Within DFT-PBEsol, the band of the skeletal bend at N bonded to two C, Hf and Si (one mode per cell) at the reacting site after the step Hf-O-H* + SiH(NMe2)3 → Hf-O-SiH(NMe2)2* + HNMe2 (earlier: HfCl4 binds at O-H and loses Cl as HCl, then H2O replaces the grafted group's Cl with OH, releasing HCl (three times)) on α-cristobalite SiO2(101) with 4.9 single silanols per nm² (1.6 nm² cell) (remark: not checked against measurements; the product may have lower forms) is found to have an out-of-plane IR intensity per cell of 5.8 km/mol.
Within DFT-PBEsol, the band of the wag of NH2 bonded to Mo (one mode per cell) at the reacting site after the step N-MoCl4* + NH3 → N-MoCl3(NH2)* + HCl (earlier: MoCl5 binds at N-H and loses Cl as HCl; one surface proton had also moved) on β-Si3N4(0001) with 6.0 NH2 and 6.0 NH per nm² (1.5 nm² cell) (remark: not checked against measurements; the product may have lower forms; less sure, as it couples to atoms that were held) is found to have an out-of-plane IR intensity per cell of 9.6 km/mol.
The band of the Si-H stretch of SiH bonded to three Si (2 modes per cell) beside the reacting site before the step AsH3(g) → AsH2* + H* (at two bonded surface atoms (bare Si and bare Si)) on otherwise H-covered Si(110) (1.3 nm² cell) was studied in DFT-PBEsol (remark: not checked against measurements; rough, from few k-points), where its integrated IR absorption intensity per cell, summed over both in-plane polarisations equals 160 km/mol.